First-principles data

According to DFT-r2SCAN, LiTmO2 (I41/amd) has an energy of formation of -3.26 eV per atom.
At the PBEsol+U+V level, AlCrO2(OH)2 (No. 6) shows a d share of the valence-band top by PBEsol+U+V of 14 %, a mean U by linear response of 6.39 eV and a mean V to the ligands by linear response of 0.98 eV.